First-principles data

When a Ga atom (neighbours O at 1.86, 1.94, 2.02 and 2.07 Å; H at 1.61 Å; nearest metal Ga at 2.76 Å; 1.61 Å from the defect) at interstitial H (charge -1; as H on metal; nearest metals Ga at 1.6 Å, Zn at 1.7 Å, Ga at 3.1 Å, Ga at 3.1 Å and Ga at 3.1 Å) in a-InGaZnO$_{4}$ at a low density of 5.53 g/cm³ is calculated with r2SCAN ΔSCF (remark: not checked against measurements; a learned potential made the glass; usually not the lowest form at this charge; without the cell's charged background, about 0.2 eV higher per unit of positive charge), the Ga 2p core-level binding energy shift relative to the Ga average in the defect-free film is -0.17 eV.